{"formula": "Sr2TiSnO6", "sg": "P4/mmm", "xc": "LAK", "remark": "doubtful", "electron effective mass [mₑ]": 0.73}
{"formula": "ordered GeS0.5Se0.5", "sg": "P2_1/m", "case": "uniaxial [010] strain of +0.75%", "xc": "GLLB-SC", "electron effective mass [mₑ]": 0.27}
{"formula": "2H-AuAlO2", "case": "+1% biaxial strain parallel to (0001)", "xc": "PBEsol", "electron effective mass [mₑ]": 0.54}
{"formula": "ScInN2", "sg": "R-3m", "case": "+3% uniaxial strain along [0001]", "xc": "PBE", "remark": "doubtful", "electron effective mass [mₑ]": 0.21}
{"formula": "ordered In0.5Al0.5P", "sg": "P-4m2", "xc": "PBEsol", "electron effective mass [mₑ]": 0.25}
{"formula": "TiPt2S2Se4", "case": "two-dimensional structure, uniaxial ε = +1% along the shortest lattice translation", "xc": "r2SCAN", "remark": "doubtful: the k-points may have missed a band edge, or a crossing of bands", "electron effective mass [mₑ]": 1.10}
{"formula": "Cs2BiAsO4", "sg": "C2", "case": "in the unit cell of Cs2BiSbO4", "xc": "r2SCAN", "electron effective mass [mₑ]": 0.92}
{"formula": "strontium lanthanum gallate (SrLaGaO4)", "sg": "I4mm", "case": "+1.5% biaxial strain parallel to (110)", "xc": "PBEsol", "electron effective mass [mₑ]": 0.66}